Computed values

1. ruthenium metal (space group #194), under (11-20)[0001] shear, all other stress components relaxed: DFT-r2SCAN (remark: this method missed its lab check; in r2SCAN an instability sets in before the peak) theoretical shear strength at the first true-stress peak 21.4 GPa, theoretical strength as a fraction of the shear modulus (τth/μ) 0.108
2. H_i defect in amorphous In-Sn oxide, cation ratio In:Sn = 9:1, S2 (153-atom structural model): DFT-r2SCAN (remark: a learned potential made the glass; not checked against measurements) ⟨E⟩ over all O sites minus E of the most stable configuration found, charge state +1 0.74 eV, σ(E) across all O sites at charge +1 0.38 eV
3. dimerized (100) surface of Si0.5Ge0.5 with (2×1) periodicity and one hydrogen atom adsorbed on each dimer atom, C atom (in C4H13N2Si; bonded to 3 H and N; one of 4 alike) of the adsorbed product of the step Si-H* + SiH(NMe2)3 → Si-SiH(NMe2)2* + HNMe2, at a coverage of 0.82/nm²: HSE06 ΔSCF on r2SCAN+rVV10 geometries (remark: its lab check passed, but had no case like this; one random arrangement of the alloy; the product may have lower forms) binding energy Eb of the carbon 1s level with respect to the vacuum level of the surface without adsorbates (calibrated to one measured line) 290.41 eV
4. SiH3CH3* dissociation to CH3* and SiH3* on the Si-terminated CoSi2(111) surface at a precoverage of 5.4 Co nm⁻², slab cell with a surface area of 1.12 nm²: optB88-vdW//rev-vdW-DF2 (remark: not checked against measurements; an adsorbed state may be short-lived; it may split as it lands; the program warned about an electronic state) reaction energy for separately adsorbed reactants and products -0.32 eV
5. amorphous mixed oxide of indium, gallium and zinc in the atomic proportions 10:1:1, O atom (bonded to 3 In; 3.98 Å from the defect) at interstitial H (charge +1; as a hydroxyl; nearest metals In at 2.6 Å, Ga at 2.7 Å, In at 2.7 Å, In at 3.3 Å and In at 3.4 Å): DFT-r2SCAN (remark: such values missed their lab check; a learned potential made the glass; includes a lasting rearrangement of the glass) ¹⁷O C_Q 4.47 MHz, η (EFG) 0.28
6. hydroxylated α-Al2O3(0001) surface with 15.3 bridging OH groups per nm², Al atom (in CH3AlClO3; bonded to O and Cl, and to 3 O of the surface) of the adsorbed product of the step O-AlMeCl* + O3 → O-AlCl(OOOMe)* (earlier: AlMe2Cl monomer binds at O-H and loses Me as CH4), at a coverage of 0.73/nm²: r2SCAN on r2SCAN+rVV10 geometries (remark: the product may have lower forms) ground-state Bader charge of Al 2.48 e, net Bader charge of the core-ionized aluminum atom, core-hole charge included 2.84 e, Bader electrons gained by the adsorbate upon core-hole creation (overestimates the charge transfer) 0.33
7. gaseous RuCp(dmpd), name: (cyclopentadienyl)(2,4-dimethylpentadienyl)ruthenium: G0W0@ωB97X-D3(BJ)//ωB97X-D3(BJ) (remark: not checked against measurements) electron binding energy of occupied level 1, numbered downward from the highest with degenerate levels taken together 7.2 eV, electron binding energy of occupied level 2, numbered downward from the highest with degenerate levels taken together 7.3 eV, electron binding energy of occupied level 3, numbered downward from the highest with degenerate levels taken together 8.0 eV, electron binding energy of occupied level 4, numbered downward from the highest with degenerate levels taken together 8.2 eV, electron binding energy of occupied level 5, numbered downward from the highest with degenerate levels taken together 8.5 eV, electron binding energy of occupied level 6, numbered downward from the highest with degenerate levels taken together 9.7 eV
8. amorphous mixed oxide of indium, gallium and zinc in the atomic proportions 2:3:1, Ga atom (bonded to 5 O; 2.58 Å from the defect) at an O vacancy (charge 0; the missing O was bonded to 2 In and 2 Ga; nearest metals Ga at 1.7 Å, In at 1.9 Å, Ga at 2.6 Å, In at 2.7 Å and Ga at 3.6 Å): LAK on r2SCAN geometries (remark: such values missed their lab check; a learned potential made the glass) C_Q (e²qQ/h) of ⁷¹Ga 24.4 MHz
9. disilicon dinitride oxide (space group #36), N_O–H_i center, minimum-energy configuration at every charge state: DFT-HSE06 (remark: the pair may not be bound; not checked against measurements) lowest of the three principal elastic dipole components, charge -2, Fermi level pinned to the VBM (positive = lattice dilation) 3.5 eV, intermediate principal double-force moment of the defect (elastic dipole, positive = expansive), charge -2, Fermi level at the top of the valence band 7.5 eV, largest elastic dipole eigenvalue at charge -2, Fermi energy at the valence-band maximum (positive if the lattice expands) 20.9 eV
10. Ge(001)-(2×1):Cl, reaction AsH3(g) + Cl* → AsH2* + HCl(g) (exchange with a surface group; the two bonds swap partners) at a surface Ge atom, in-plane supercell area 2.56 nm²: rev-vdW-DF2//r2SCAN+rVV10 (remark: not checked against measurements) adsorption energy before reaction (negative if bound) -0.13 eV, reaction energy from separated reactants to separated products -0.09 eV, product-complex energy relative to the separated reactants (products adsorbed, not yet desorbed) -0.13 eV, energy required to desorb the gaseous product 0.04 eV
11. platinum dialuminide (space group #225), free-standing [110] nanowire (d = 1.46 nm), 41-atom Al27Pt14 repeat unit, axial transport at 300 K: RPBE on rescaled r2SCAN geometries (remark: not checked against measurements) conductance in the ballistic limit (Fermi energy shifted by -0.2 eV) 9.66 G₀, conductance in the ballistic limit (Fermi energy shifted by -0.1 eV) 9.81 G₀, conductance in the ballistic limit (Fermi energy shifted by +0.1 eV) 9.76 G₀, conductance in the ballistic limit (Fermi energy shifted by +0.2 eV) 11.0 G₀
12. amorphous Al2O3/amorphous In3GaZn2O8 heterostructure, O atom (bonded to 1 Zn at 1.92 Å and 2 In at 2.03 to 2.12 Å; 2.9 Å from the defect's centre; 5.9 Å into the amorphous In3GaZn2O8 from the interface) at an O vacancy with added N (charge +1; 7.0 Å into the amorphous In3GaZn2O8 from the interface) in a stack: PBEsol ΔSCF on HSE06 geometries (remark: atoms' shifts narrowly missed their lab check; one small model of the interface; includes a wider rearrangement of the stack) EB − ⟨EB⟩ for O 1s (average taken inside the amorphous In3GaZn2O8 without the defect) -0.21 eV, initial-state O 1s CLS vs. the mean line of the defect-free a-In3GaZn2O8 interior -0.20 eV, total minus initial-state O 1s BE shift, both measured from the mean line inside the amorphous In3GaZn2O8 with the defect absent -0.01 eV
13. amorphous mixed oxide of indium, gallium and zinc in the atomic proportions 5:1:3, O atom (neighbours Zn at 1.93 Å (which has 4 O), Zn at 1.97 Å (4 O), Zn at 1.98 Å (4 O), In at 2.40 Å (5 O); 3.06 Å from the defect) at an O vacancy (charge 0; the missing O was bonded to 3 In and 1 Zn; nearest metals Zn at 1.7 Å, In at 2.0 Å, In at 2.2 Å, In at 2.8 Å and Zn at 3.0 Å), 1 eV broadening, energies calibrated against the measured ZnO peak: r2SCAN with a full core hole (remark: not checked against measurements; a learned potential made the glass; it may ionize in a larger cell) O K-edge XANES peak height (absolute cross section, peak 1 of 4) 0.86 Mb, oxygen K-edge photoabsorption cross section at peak 2 of 4 0.76 Mb, O K-edge XAS peak height (absolute cross section, 3rd of 4 peaks) 0.61 Mb, oxygen K-edge X-ray absorption cross section at peak 4 of 4 0.40 Mb
14. Ir(111)-(2×2)-O (θ = 1/4, fcc sites), C atom (in C4H12N2Si; bonded to 3 H and N; one of 4 alike) of reacted SiH2(NMe2)2 (split into C4H12N2Si (on Ir and O), H (on O) and H (on Ir)), at a coverage of 0.98/nm²: r2SCAN ΔSCF on r2SCAN+rVV10 geometries (remark: not checked against measurements; other products may be lower; the hole is probably overscreened in this small cell) core-level C 1s binding-energy shift (relative to C bonded to 3 H and N in gaseous SiH2(NMe2)2, after adding the adsorbate-free surface's work function) 0.26 eV, final-state (screening) part of the C 1s shift (relative to C bonded to 3 H and N in gaseous SiH2(NMe2)2, after adding the adsorbate-free surface's work function) -1.37 eV
15. reaction H2* → 2 H* on Si-terminated IrSi(011) (axes b < a < c) precovered with 7.6 Si per nm², slab cell with a surface area of 1.57 nm²: r2SCAN+rVV10//rev-vdW-DF2 (remark: the same calculation in rev-vdW-DF2 missed its lab check on clean surfaces' barriers) reaction barrier measured from the adsorbed reactant 0.25 eV, Ea of the reverse step, with the products adsorbed apart as the reference 1.48 eV, transition-state energy relative to the gas-phase reactant 0.17 eV
16. W2N (space group I41/amd), interstitial Mn: PBEsol on r2SCAN geometries (remark: not checked against measurements; the host's order may not be its lowest) E_sol(Mn) vs. bulk Mn 4.66 eV
17. aqueous reduction [Cu(C3H4N2)3(H2O)2]²⁺ + e⁻ → [Cu(C3H4N2)3]⁺ + 2 H2O, ligand, in any protonation state: imidazole: ωB97M-V/SMD//B3LYP-D4 with 12 explicit outer waters (remark: the method's mean absolute error on like measurements is 0.19 V) standard electrode potential relative to the standard hydrogen electrode (SHE) 0.13 V
18. the aqueous cleavage of the Si-N bond of Si(CH2SiH3)(OH)2-NHSiH3 (a cluster model of SiCN) by H3PO4 with H3O⁺, 3 further explicit waters, etchant at 1 mol/L, its parts already together, associative path: PBE0-D3(BJ)/SMD//B3LYP-D4 (remark: this method missed its lab check; the change with temperature is unreliable; ωB97M-V's Si-N barriers are far below those from measured etch rates) log10 of the reaction rate per bond in 1/s from the Eyring equation at 80 °C with the preassociated etchant complex at 1 M 5.0, log10 of the reaction rate per bond in 1/s from the Eyring equation at 160 °C with the preassociated etchant complex at 1 M 4.3
19. β-gallia (space group #12), S_O–V_O center, minimum-energy configuration at every charge state: DFT-HSE06 (remark: its two charges lie on unlike sites or axes; not checked against measurements) ε(+2/0) − E_VBM at ΔV/V = -1.5% (hydrostatic) 2.940 eV, ε(+2/0) − E_VBM at ΔV/V = +1.5% (hydrostatic) 3.086 eV, (+2/0) charge transition level above the VBM at -2% biaxial strain in the (001) plane 2.871 eV, (+2/0) charge transition level above the VBM at +2% biaxial strain in the (001) plane 3.079 eV, CTL (+2/0) referenced to the valence band edge at -1% strain, uniaxial loading along [100] 3.034 eV, CTL (+2/0) referenced to the valence band edge at +1% strain, uniaxial loading along [100] 2.990 eV
20. Ga3AlP4 (space group P-43m), N on P's site, an ordered alloy: r2SCAN with HSE06 band edges single stable charge state of the dopant 0.00 e
21. intermediate for aqueous cleavage of the In-N bond in the In(NH2)2(NH3)-NHIn(NH2)2(NH3) cluster model of InN by HF in the presence of H3O⁺, 3 further explicit waters, etchant at 1 mol/L, its parts already together, a path on which the metal first binds the new group; at this point: with the bond whole and a new group other than water on the metal: B3LYP-D4/C-PCM indium–nitrogen separation along the bond to the leaving group 2.211 Å
22. hexagonal lanthanum(III) oxide, point defect Sb_La, net spin moment: 1 μB for charge +1, 0 μB for charge 0: DFT-HSE06 (remark: one charge is never the lowest (negative U); such energies were too low in their lab check) vertical emission energy for recombination of a conduction band electron with the defect in charge state +1 2.18 eV, Franck-Condon photoionization energy for electron release from charge 0 4.55 eV
23. monolayer MoS2, with one top S in 16 missing, reaction WF6 → WF5* + F* (dissociative adsorption), in-plane supercell area 1.40 nm²: r2SCAN+rVV10 ΔE_ZPE of adsorption, prior to reaction 0.01 eV, ZPE(product) − ZPE(separated reactants) -0.01 eV
24. aqueous hydrolysis of the silicon model compound Si(OH)3-SiF3 at the Si-Si bond, neat H₂O, associative path, 3 added explicit H₂O: ωB97M-V/C-PCM//B3LYP-D4 (remark: this method missed its lab check; the change with temperature is unreliable) log10 of the per-bond transition state theory rate in s⁻¹ at 80 °C in pure H2O 3.0, log10 of the per-bond transition state theory rate in s⁻¹ at 160 °C in pure H2O 3.3